Formula & Case & Method & Effective coordination number (ECN) of Mg & Mean bond length around Mg [Å] & Effective coordination number (ECN) of Zr & Mean bond length around Zr [Å] & Effective coordination number (ECN) of Hf & Mean bond length around Hf [Å] \\
\hline
monoclinic (P21/c) Hf0.25Zr0.75O2 with Mg on 3.12% of the cation sites and compensating vacancies on 1.56% of the O sites & stress-free, one quasi-random Zr24Hf7MgO63 cell & r2SCAN+rVV10 & 5.8 & 2.122 & 6.6 & 2.136 & 6.8 & 2.130 \\